Computed values

amorphous InGaZnO4, O atom (bonded to 2 In, 1 Ga and 1 Zn; 3.20 Å from the defect) at an O vacancy (charge 0; the missing O was bonded to 1 In, 1 Ga and 2 Zn; nearest metals Ga at 1.8 Å, In at 2.3 Å, Zn at 2.5 Å, Zn at 2.5 Å and Zn at 3.2 Å) by LAK on r2SCAN geometries (remark: such values missed their lab check; a learned potential made the glass) → ¹⁷O quadrupole coupling constant (C_Q) 3.28 MHz